[HISS] α-quartz SiO2 (P3221, no. 154), V_{O}–H_{i} pair, N↑ − N↓ equivalent to 0 μB at q = +1 and 1 μB at q = 0 (remark: one charge is never the lowest (negative U); one vibration describes it poorly; from an extrapolated curve; such barriers missed their lab check, and real ones can be far lower): classical capture barrier from the configuration-coordinate curves (electron capture at charge +1) = 0.14 eV, Marcus capture barrier (electron capture at charge +1) = 0.03 eV
[DD-r²SCAN] 4H-SiC, B_{Si}–Mg_{Si} pair, Si_k–Si_k site pair, M(q = +1) = 2 μ_B, M(q = 0) = 3 μ_B (remark: the spin is unsure; a lower electronic state was found; such barriers missed their lab check, and real ones can be far lower): classical capture barrier from the configuration-coordinate curves (hole capture at charge 0) = 0.02 eV, Marcus capture barrier (hole capture at charge 0) = 0.04 eV